Computed values

compound, space group, case, functional, remark, result
Ba2Nb5O9, P4/mmm, "Ca substituting for Ba, 1 in 4", r2SCAN+SOC, doubtful: it includes the strain energy of another functional's geometry, substitution energy 0.9 eV
monoclinic Pd2AsSe, "P2_1/c, no. 14", "(001) surface, film 8.5 angstroms in thickness", AM05, -, density of states within about 0.2 eV of the Fermi level 0.469 states/eV per atom